Computed values

An O atom (bonded to 2 Si at 1.61 to 1.62 Å with an angle of 122°; 3.3 Å from the defect's centre; 0.5 Å into the amorphous SiO2 from the interface) at a Si dangling bond (backed by three Si, a centre of the Pb family) (charge 0; spin moment 1 μB; 2.2 Å into the Si from the interface) in a stack of SiO2 on Si(110) (model 2) was studied in r²SCAN ΔSCF on HSE06 geometries (remark: atoms' shifts narrowly missed their lab check; one small model of the interface; the mean of any spin-split line), where its O 1s binding energy shift with respect to the same atom without the defect equals -0.03 eV.
An O atom (in C8H21HfN2O2; bonded to H and C; accepting 2 H bonds from O, donating an H bond to O) of the adsorbed product of the step O-Hf(NEtMe)3* + glycol → O-Hf(NEtMe)2(OCH2CH2OH)* + HNEtMe (earlier: Hf(NEtMe)4 binds at O-H and loses NEtMe as HNEtMe) on α-cristobalite SiO2(101) with 4.9 single silanols per nm² (coverage 0.61 per nm²) was studied in r²SCAN ΔSCF on r²SCAN+rVV10 geometries (remark: not checked against measurements; the product may have lower forms), where its core-level O 1s binding-energy shift (relative to O bonded to H and C in gaseous glycol, the mean over its unlike such atoms) equals 0.20 eV, its initial-state part of the O 1s shift (relative to O bonded to H and C in gaseous glycol, the mean over its unlike such atoms) equals 1.59 eV and its final-state (screening) part of the O 1s shift (relative to O bonded to H and C in gaseous glycol, the mean over its unlike such atoms) equals -1.39 eV.
As on Ge's site next to interstitial H in rutile GeO2 in P42/mnm (charge 0, atom: O with 2 Ge at 1.82 to 1.84 Å and 1 As at 2.10 Å, 2.1 Å from the defect) was studied in HSE06 ΔSCF on r²SCAN geometries (remark: such values missed their lab check), where its binding-energy shift of the O 1s photoemission peak from its position in the defect-free material equals -0.86 eV.
Within HSE06 ΔSCF, an O atom (bonded to 2 Si at 1.65 to 1.66 Å with an angle of 141°; 2.1 Å from the defect's centre; 0.1 Å into the Si from the Si/SiO2 interface at the channel's upper face) at a Si dangling bond (backed by two Si and one O) with added F (charge 0; 0.2 Å into the Si from the Si/SiO2 interface at the channel's upper face) in a stack of HfO2/SiO2 on a (001)-oriented silicon substrate (remark: atoms' shifts narrowly missed their lab check; one small model of the interface; includes this model's interface dipole) is found to have an O 1s XPS chemical shift from the mean line inside the amorphous SiO2 on the top face of the channel in the defect-free stack of -0.84 eV.
The complex formed by the gallium self-interstitial and a carbon substitutional on oxygen in β-Ga2O3 in C2/m, #12 (charge +1, on the Ga site with 4 O at 1.84 to 1.87 Å and the O site with 3 Ga at 1.84 to 1.94 Å, atom: O with 4 Ga at 1.90 to 2.05 Å, 2.0 Å from the defect) was studied in HSE06 ΔSCF on r²SCAN geometries (remark: such values missed their lab check), where its oxygen 1s core-electron binding energy minus its value at the same site in the defect-free lattice equals 0.86 eV and its ΔEB(O 1s) relative to the perfect-crystal O site average equals 0.63 eV.
An O atom (bonded to 3 Al at 1.78 to 2.00 Å; 6.4 Å from the defect's centre; 5.0 Å into the amorphous Al2O3 from the interface at the Ga face (0001) of Al0.25Ga0.75N) at an O vacancy (charge 0; 3.2 Å into the amorphous Al2O3 from the interface at the N face (000-1) of Al0.25Ga0.75N) in a stack of Al2O3 on (0001) Al0.25Ga0.75N was studied in HSE06 ΔSCF (remark: atoms' shifts narrowly missed their lab check; one small model of the interface; the glass has partly ordered), where its O 1s binding energy shift with respect to the same atom without the defect equals -0.01 eV.
Al on Hf's site in HfZrO4 in Pc (polar orthorhombic phase, Hf and Zr in alternate (001) planes, charge -1, atom: O with 1 Al at 2.04 Å, 2 Zr at 2.10 to 2.26 Å and 1 Hf at 2.33 Å, 2.0 Å from the defect) was studied in r²SCAN ΔSCF (remark: such values missed their lab check), where its oxygen 1s core-electron binding energy minus its value at the same site in the defect-free lattice equals -0.49 eV, its ΔEB(O 1s) relative to the perfect-crystal O site average equals -0.26 eV, its initial-state contribution to the O 1s core-level shift relative to the same site in the perfect crystal equals -0.47 eV and its final-state term of the O 1s CLS (referenced to the equivalent site in the defect-free bulk) equals -0.02 eV.
The complex formed by a carbon substitutional on oxygen and a carbon substitutional on oxygen in bixbyite In2O3 (charge +2, atom: O with 4 In at 2.10 to 2.28 Å, 3.3 Å from the defect) was studied in r²SCAN ΔSCF (remark: such values missed their lab check), where its binding-energy shift of the O 1s photoemission peak from its position in the defect-free material equals 1.09 eV, its initial-state contribution to the O 1s core-level shift relative to the perfect crystal equals 1.14 eV and its screening contribution to the O 1s binding-energy shift with respect to the pristine crystal equals -0.05 eV.
An O atom (of a hydroxyl; neighbours In at 2.20 Å (which has 5 O), In at 2.23 Å (6 O), Zn at 2.31 Å (3 O); H at 0.981 Å; 0.98 Å from the defect) at interstitial H (charge -1; as a hydroxyl; nearest metals Zn at 2.6 Å, In at 2.6 Å, In at 2.7 Å, Ga at 2.8 Å and Ga at 3.1 Å) in amorphous indium gallium zinc oxide with an atomic ratio of In:Ga:Zn = 4:2:3 was studied in HSE06 ΔSCF on r²SCAN geometries (remark: a learned potential made the glass; it may ionize in a larger cell; metals trap two of the electrons, and in HSE06 such forms are almost never as stable as charge +1; without the cell's charged background, about 0.2 eV higher per unit of positive charge), where its O 1s XPS binding energy shift vs. the mean over O atoms in the defect-free film equals 1.41 eV.
An O atom (bonded to W, and to Si of the surface) of intact adsorbed WOCl4 on clean NiSi(010) surface (indexed in Pnma with b as the shortest axis) (adsorbed at an areal density of 0.89/nm²) was studied in RPBE ΔSCF on r²SCAN+rVV10 geometries (remark: not checked against measurements; the thin slab distorts; the surface is metastable, as it has a lower form; at best metastable, as a reacted form is lower), where its O 1s core-electron binding energy shift (ΔCEBE) relative to O bound to W in an isolated WOCl4 molecule once the adsorbate-free substrate's work function is added equals -3.14 eV.
Within HSE06 ΔSCF on r²SCAN geometries, an O atom (neighbours Ga at 1.85 Å (which has 4 O), Ga at 1.92 Å (4 O), Ga at 1.99 Å (4 O); 2.22 Å from the defect) at an O vacancy (charge +2; the missing O was bonded to 4 Ga; nearest metals Ga at 1.9 Å, Ga at 2.1 Å, Ga at 2.2 Å, Ga at 2.4 Å and Ga at 3.6 Å) in amorphous Ga-Zn oxide (Ga:Zn = 5:1) (remark: not checked against measurements; a learned potential made the glass; without the cell's charged background, about 0.2 eV higher per unit of positive charge) is found to have an O 1s XPS binding energy shift vs. the mean over O atoms in the defect-free film of 0.99 eV.
An O atom (bonded to 2 Si of the surface; one of 2 alike) of reacted O2 (split into 2 × O (on Si)) on clean CoSi2(111) surface with Si–Co–Si trilayer termination (adsorbed at an areal density of 0.91/nm²) was studied in RPBE ΔSCF on r²SCAN+rVV10 geometries (remark: not checked against measurements; other products may be lower), where its oxygen 1s core-electron binding energy shift (ΔCEBE) from O bonded to 2 H in gaseous H2O, after addition of the work function of the surface without adsorbate equals -4.66 eV.
Within RPBE ΔSCF on r²SCAN+rVV10 geometries, an O atom (in Cl3MoO; bonded to Mo) of reacted MoOCl4 (split into Cl3MoO (on O and Ru) and Cl (on Ru)) on Ru(0001), with a quarter layer of O in hcp hollows (2×2) (coverage 0.99 per nm²) (remark: not checked against measurements; other products may be lower) is found to have an O 1s core-electron binding energy shift (ΔCEBE) relative to O bound to Mo in an isolated MoOCl4 molecule once the adsorbate-free substrate's work function is added of -3.77 eV.
Within r²SCAN ΔSCF, an O atom (bonded to 1 Ti at 1.96 Å and 2 Hf at 2.00 to 2.13 Å; 2.7 Å from the defect's centre; 1.9 Å into the amorphous HfO2 from the electrode's outer plane) at interstitial F (1.8 Å into the amorphous HfO2 from the electrode's outer plane) in a stack of metal-insulator-metal stack of amorphous HfO2 and amorphous SiO2 with TiN(001) electrodes (oxygen excess of 1.7 nm⁻²) (remark: atoms' shifts narrowly missed their lab check; one small model of the interface; includes a wider rearrangement of the stack) is found to have an O 1s binding energy shift with respect to the same atom without the defect of -0.37 eV.
An O atom (bonded to H and C, and to Rh of the surface) of intact adsorbed MeOH on Rh(111) (clean surface) (adsorbed at an areal density of 1.01/nm²) was studied in r²SCAN ΔSCF on r²SCAN+rVV10 geometries (remark: not checked against measurements), where its core-level O 1s binding-energy shift (relative to O bonded to H and C in gaseous MeOH, after adding the adsorbate-free surface's work function) equals -0.97 eV, its initial-state part of the O 1s shift (relative to O bonded to H and C in gaseous MeOH, after adding the adsorbate-free surface's work function) equals 2.48 eV and its final-state (screening) part of the O 1s shift (relative to O bonded to H and C in gaseous MeOH, after adding the adsorbate-free surface's work function) equals -3.45 eV.
An O atom (bonded to 3 Si at 1.82 to 1.86 Å; 4.2 Å from the defect's centre; 1.0 Å into the amorphous SiO2 from the interface at the Si face (0001) of 4H-SiC) at an O vacancy (charge +2; 3.0 Å into the amorphous SiO2 from the interface at the Si face (0001) of 4H-SiC) in a stack of nitrided SiO2 film on the polar 4H-SiC surfaces was studied in r²SCAN ΔSCF on HSE06 geometries (remark: atoms' shifts narrowly missed their lab check; one small model of the interface; not converged with the cell's size), where its O 1s binding energy shift with respect to the same atom without the defect equals 2.63 eV.